First-principles data

1. a-InGaZnO4 at a low density of 5.24 g/cm³, O atom (bonded to 2 In and 2 Zn; to 2 In and 1 Zn without the defect; 2.37 Å from the defect) at interstitial H (charge -1; as H on metal; nearest metals In at 1.8 Å, In at 1.9 Å, Zn at 2.6 Å, Ga at 2.8 Å and In at 3.4 Å): HSE06 on r2SCAN geometries (remark: such values missed their lab check; a learned potential made the glass; usually not the lowest form at this charge; includes a lasting rearrangement of the glass) ¹⁷O quadrupole coupling constant (C_Q) -2.35 MHz
2. amorphous mixed oxide of indium, gallium and zinc in the atomic proportions 4:2:3, O atom (bonded to 1 In and 3 Zn; 2.89 Å from the defect) at an O vacancy holding two H (charge +2; as one H on metal and a hydroxyl; the missing O was bonded to 3 In and 1 Zn; nearest metals In at 2.0 Å, Zn at 2.1 Å, In at 2.3 Å, In at 2.7 Å and Ga at 3.1 Å): LAK on r2SCAN geometries (remark: such values missed their lab check; a learned potential made the glass) ¹⁷O quadrupole coupling constant (C_Q) 2.15 MHz